Simulation summary

Formula  Symmetry  Case  Method  Result
Zr2Ge  I4/mmm  (100) surface, 5.8 Å film  HSE06  theoretical electronic band gap 0.00 eV
Zn2Ge2TeSe  Pm  -  LDA  theoretical electronic band gap 0.00 eV
Al₄CO₄  Cmc2₁  Ge substituting for C (GeC), 1/6 substitution  r2SCAN+rVV10  substitution energy 2.96 eV
AgCd2GaSe4  I-42m  -  HISS  CBM effective mass 0.13 m_0
Hf₂Te₃Se₅  Pm  -  optB88-vdW  heat of formation -0.67 eV/atom
TlAgO₂  R3̄m  (112̄0) facet, thickness t = 6.9 Å  MGGAC  E_vac − E_CBM 4.98 eV
AlInSe₂  I4/mcm  (100) facet, thickness t = 12.2 Å  HSE06  theoretical electronic band gap 0.00 eV
CdGe₂O₅  P1̄  (100) facet, thickness t = 9.7 Å  rVV10  ionisation energy 6.92 eV